formula & space group & case & functional & result \\
\hline
ilmenite LiNbO$_3$ & - & fluorine substituting for oxygen, in the growth that favours it most & r2SCAN with HSE06 band edges & formation energy at the VBM for charge state +1 -3.02 eV; formation energy at the VBM for charge state 0 1.05 eV; formation energy at the VBM for charge state -1 5.70 eV \\
Zn$_3$TeSe$_2$ & #9 & tellurium-site vacancy, in the growth that favours it most & r2SCAN+rVV10 with HSE06 band edges & formation energy at the VBM for charge state +2 0.33 eV; formation energy at the VBM for charge state +1 1.81 eV; formation energy at the VBM for charge state 0 2.38 eV \\